Computed values

| compound | space group | method | VRH shear modulus G [GPa] | Young's modulus (Voigt–Reuss–Hill average) [GPa] | single-crystal elastic constant C11 [GPa] | single-crystal elastic constant C12 [GPa] | single-crystal elastic constant C13 [GPa] | single-crystal elastic constant C33 [GPa] |
|---|---|---|---|---|---|---|---|---|
| Sr3Ti2GeO9 | P-3m1, trigonal | MACE-MPA-0 (machine-learned potential) | 109.4 | 269.8 | 321.0 | 97.50 | 89.36 | 322.5 |